With DFT-r2SCAN, we obtain for Zn on Ga's site near the interface of Al2O3 on cation-terminated In0.5Ga0.5As(001) (3.4 Å into the In0.5Ga0.5As from interface 1, the upper cation-terminated (001) face of In0.5Ga0.5As against Al2O3) (remark: one site in one model; one charge is only metastable; the same calculation in HSE06 missed its lab check) a +1/-1 CTL relative to the In₀.₅Ga₀.₅As VBM of -0.37 eV.